a Si dangling bond (backed by three C) with added H near the interface of SiO2 on 4H-SiC(1-100), 0.4 Å into the 4H-SiC from interface 2 / HSE06 hybrid DFT (remark: one site in one model) / net spin moment of the cell at charge 0 0.00 μB
an O vacancy with added F near the interface of amorphous HfO2 on amorphous In2O3, 1.0 Å into the amorphous HfO2 from interface 1 / HSE06 hybrid DFT (remark: one site in one model) / net spin moment of the cell at charge +1 0.00 μB / shortest bond length of the F atom, to Hf, charge state +1 2.303 Å / q_IAO(F), charge state +1 -0.50 e
nitrogen on the oxygen site with added hydrogen near the interface of a-Al2O3 on a-InGaZnO4, at a depth of 2.7 Å in amorphous InGaZnO4 from interface 2 / HSE06 hybrid DFT (remark: one site in one model) / net spin moment of the cell at charge +1 1 μB / maximum Hirshfeld spin moment on a single atom (N), charge state +1 0.77 μB
model 2 of the a-SiO2/a-InGaZnO4 interface with a nearby O vacancy and added H, at a depth of 6.6 Å in amorphous InGaZnO4 from interface 1 / HSE06 hybrid DFT (remark: one site in one model; the passivant doesn't stay bonded at the defect) / net spin moment of the cell at charge +1 0.00 μB / shortest bond length of the H atom, to O, charge state +1 1.003 Å / q_IAO(H), charge state +1 0.37 e
an O vacancy with added 2 H near the interface of amorphous Al2O3 on bixbyite In2O3(001), 0.1 Å into the amorphous Al2O3 from interface 1 / HSE06 hybrid DFT (remark: one site in one model; the passivant doesn't stay bonded at the defect; the defect moves or rebonds away from this site) / net spin moment of the cell at charge +4 0.00 μB
vacant O site near the boundary between non-crystalline Al2O3 and non-crystalline InGaZn4O7, a-InGaZn4O7 side, 3.8 Å from interface 2, local coordination 1 Ga + 1 In + 1 Zn / HSE06 hybrid DFT (remark: one site in one model; the defect moves or rebonds away from this site) / net spin moment of the cell at charge +2 0.00 μB / shortest Zn–In separation across the vacancy, charge state +2 4.20 Å
a Si dangling bond (backed by three O) near the interface of SiO2 on Si0.75Ge0.25(001) strained to Si, 3.6 Å into the amorphous SiO2 from interface 2 / HSE06 hybrid DFT (remark: one site in one model) / net spin moment of the cell at charge +1 0.00 μB / shortest bond length of the Si atom, to O, charge state +1 1.548 Å / q_IAO(Si), charge state +1 1.93 e
hydrogen interstitial close to the amorphous Al2O3/amorphous In3GaZn2O8 interface, within amorphous In3GaZn2O8, 5.3 Å off interface 1, attached to 1 O in charge state q = +1, to 1 In and 1 Zn in charge state q = -1 / HSE06 hybrid DFT (remark: one site in one model) / net spin moment of the cell at charge +1 0.00 μB / shortest bond length of the H atom, to O, charge state +1 0.967 Å / q_IAO(H), charge state +1 0.37 e
regular Si-Si bond with added F near the interface of nitrided SiO2 on Si(001), distance from interface 1 into the Si: 1.2 Å / HSE06 hybrid DFT (remark: one site in one model; the defect moves or rebonds away from this site) / net spin moment of the cell at charge 0 1 μB / shortest bond length of the F atom, to Si, charge state 0 1.62 Å / q_IAO(F), charge state 0 -0.54 e / maximum Hirshfeld spin moment on a single atom (Si), charge state 0 0.52 μB
Si dangling bond (backed by two N and one O) with added H near the interface of SiO2 on Si3N4, at a depth of 0.7 Å in amorphous Si3N4 from interface 2 / HSE06 hybrid DFT (remark: one site in one model) / net spin moment of the cell at charge 0 0.00 μB
vanadium on W's site in free-standing monolayer 2H-WS2 / HSE06 hybrid DFT (remark: such sites, shapes and spins missed their lab check) / total spin magnetization for charge state +1 2 μB / shortest V–S bond length, charge state +1 2.36 Å / Bader charge of the V atom in charge state +1 1.45 e / total spin magnetization for charge state 0 1 μB / shortest V–S bond length, charge state 0 2.36 Å / Bader charge of the V atom in charge state 0 1.45 e
Re on Mo's site beside an adatom of H in free-standing monolayer 2H-MoSe2 / HSE06 hybrid DFT (remark: the same atoms are lower as another defect; such sites, shapes and spins missed their lab check) / total spin magnetization for charge state -1 1 μB / shortest Re–Se bond length, charge state -1 2.47 Å / Bader charge of the Re atom in charge state -1 0.67 e / shortest H–Se bond length, charge state -1 1.56 Å / vertical height of H above the outermost atomic layer of the monolayer, charge state -1 1.21 Å / Bader charge of the H atom in charge state -1 -0.15 e